Calculations on monoclinic AuBaLiS2 (space group P2/c) with r2SCAN+rVV10 yield an electrons per atom (filled shells, Ba 5p) of 6.0, a band centre from the valence band top (filled shells, Ba 5p) of -12.35 eV, an electrons per atom (filled shells, Au 5d) of 9.6, a band centre from the valence band top (filled shells, Au 5d) of -3.38 eV, an electrons per atom (filled shells, S 3p) of 5.2 and a band centre from the valence band top (filled shells, S 3p) of -2.03 eV.